Calculated properties

Calculations on one Cl atom on a free-standing h-BN sheet one atomic layer thick with a hole made by removing one six-membered ring, its 6 edge atoms each bearing a single H with transition-state theory on rev-vdW-DF2 on r2SCAN+rVV10 geometries (remark: not checked against measurements; rough, by a factor of ten or more; no tunnelling) yield a log_10[k(25 °C)/s⁻¹] for crossing the sheet-penetration barrier from the site where it lands of 0.7 and a log_10[k(400 °C)/s⁻¹] for crossing the sheet-penetration barrier from the site where it lands of 7.5.